Calculations on La2Pd3PtGa4 [P-4m2] with DFT-r2SCAN yield a Pt 5d orbital occupancy per atom of 8.9, an E_F-referenced center of mass of the occupied Pt 5d partial DOS of -3.55 eV, a Ga 4s orbital occupancy per atom of 1.2, an E_F-referenced center of mass of the occupied Ga 4s partial DOS of -6.60 eV, a Ga 4p orbital occupancy per atom of 2.1 and an E_F-referenced center of mass of the occupied Ga 4p partial DOS of -2.80 eV.

With r2SCAN+rVV10, we obtain for LaAcAs2 [R-3m] an electron DOS effective mass of 0.51 m_0, an effective density of states in the conduction band at 300 K of 9.2e+18 cm^-3, a gap to the next-higher conduction band of 2.42 eV, an effective mass of a hole (m*_h) of 0.36 m_0, a density-of-states mass m_d* for holes of 0.89 m_0 and an effective density of states at the valence band edge at 300 K of 2.1e+19 cm^-3.

Calculations on Sc2NbRh5 [Pbam] with DFT-r2SCAN yield an average volume per atom of 15.6 Å3/atom.

With DFT-r2SCAN, we obtain for Ca4Ga2Sn5 [P2/m] a real part of the dielectric function at 633 nm of -0.30 and an imaginary part of the dielectric constant at a wavelength of 633 nm of 21.

With r2SCAN+rVV10, we obtain for K3Ce2VSe6 [C2/m] a net spin moment of 0.00 μB per atom.

With r2SCAN+rVV10, we obtain for La2AuInTe5 [Cmc21] a minimum Au–Te interatomic distance of 2.66 Å, a minimum In–Te interatomic distance of 2.81 Å and a minimum La–Te interatomic distance of 3.28 Å.

With DFT-r2SCAN, we obtain for Ni2PdSe4 [Fd-3m] a Curie temperature T_C of 49 K, a magnetic ordering temperature in the mean-field approximation of 55 K, a Curie-Weiss temperature θ_CW of 55 K and a bandwidth of spin-wave excitations of 195 meV.

With r2SCAN+rVV10, we obtain for AsSe5 [Cm] a free-carrier plasma energy without interband screening of 2.90 eV, a lowest principal unscreened plasma frequency of 1.20 eV, an energy of the lowest plasmon mode of 19.83 eV, a solar absorptance α_s (opaque) of 57 %, a T_lum (film thickness 10 nm) of 30 % and a hyperbolic window width of 0.27 eV.

Calculations on MoB2O6 [C2] with DFT-r2SCAN yield a ΔE(VB1–VB2) of 0.26 eV.

With DFT-r2SCAN, we obtain for SrZnCmRuO6 [Pc] an effective mass of holes in the b direction of 6.2 m_0, a hole eff. mass (6° from c) of 9.0 m_0 and a hole effective mass m_h* at 6° from the (100) normal of 22 m_0.

With DFT-r2SCAN, we obtain for Au5ZnAl2 [C2/c] a mean atoms-in-molecules (AIM) charge on Au of -0.86 e, a mean atoms-in-molecules (AIM) charge on Zn of 0.48 e and a mean atoms-in-molecules (AIM) charge on Al of 1.92 e.

Calculations on Ra5SrO6 [C2/m] with r2SCAN shifted to the HSE06 gap yield a zero-frequency electronic refractive index of 1.94, an electronic dielectric constant of 3.76, a real part of the complex refractive index at 589 nm of 1.99, a birefringence Δn at long wavelengths of 0.001, a 589 nm birefringence of 0.001 and a ν_d of 28.

With DFT-r2SCAN, we obtain for MgMnSe2 [R-3m] a m_h (∥ ab) of 0.92 m_0 and a hole effective mass along c of 0.87 m_0.

With DFT-r2SCAN, we obtain for Hf2RhAu3 [P4mm] a minimum Hf–Au interatomic distance of 2.80 Å, a minimum Hf–Rh interatomic distance of 2.80 Å, a minimum Rh–Au interatomic distance of 2.83 Å and a d_NN(Au–Au) of 2.86 Å.

With DFT-r2SCAN, we obtain for ScFe4Ga8 [I4/mmm] a Sc 3d partial density of states at the Fermi level per eV per Sc atom of 0.72, a Fe 3d partial density of states at the Fermi level per eV per Fe atom of 0.88, a Ga 4s partial density of states at the Fermi level per eV per Ga atom of 0.035 and a Ga 4p partial density of states at the Fermi level per eV per Ga atom of 0.16.

Calculations on C14H12O4 [P-1] with r2SCAN+rVV10 yield a stiffness matrix element C24 of 10.9 GPa, a stiffness matrix element C25 of -2.0 GPa, a stiffness matrix element C26 of -0.9 GPa, a stiffness matrix element C34 of 24.9 GPa, a stiffness matrix element C35 of 1.7 GPa and a stiffness matrix element C36 of -0.2 GPa.